Calculated properties

crystal & case & theory & remark & calculated undoped host band gap [eV] \\
\hline
cubic BN (F-43m) with Cd on 6.25% of the B sites (5.3×10²¹ cm⁻³) & periodic array of neutral dopants, at the undoped r2SCAN lattice, no spin-orbit coupling & TASK on r2SCAN geometries & not checked against measurements & 5.445 \\
rutile GeO$_{2}$ (P42/mnm) with Ce/(Ce+Ge) = 4.17% (1.5×10²¹ cm⁻³) & periodic charge-neutral dopants, lattice of the undoped crystal from r2SCAN, site point group mmm, no spin-orbit coupling & LAK on r2SCAN geometries & not checked against measurements & 2.870 \\
H-substituted ZnO (P63mc, O-site dopant fraction 1.39%, dopant density 5.9×10²⁰ cm⁻³) & periodically doped with neutral impurities, r2SCAN cell parameters from before doping, excluding SOC & DFT (r2SCAN) & not checked against measurements & 1.232 \\
4H-SiC (P63mc) with Zn on 2.78% of the C sites (1.3×10²¹ cm⁻³) & periodic array of neutral dopants, site beside 4 Si (hexagonal), at the undoped r2SCAN lattice, site symmetry 3m, no spin-orbit coupling & HSE06 on r2SCAN geometries & not checked against measurements & 3.137 \\
Ti-doped 4H-SiC (P6₃mc, 3.0×10²¹ cm⁻³, 6.25% of C sites substituted) & ordered array of neutral impurities on quasi-cubic (k) sites, 4 nearest-neighbor Si, pure host's r2SCAN lattice, local symmetry C$_{1h}$, spin-orbit coupling neglected & HSE06 on r2SCAN geometries & not checked against measurements & 3.137 \\
P-4m2 InAlP$_{2}$ doped with 6.8×10^20 cm^-3 O on P sites (3.12% substitution) & ordered alloy phase, periodic dopants in the neutral charge state, undoped r2SCAN lattice vectors, spin-orbit effects omitted & LAK on r2SCAN geometries & not checked against measurements & 2.325 \\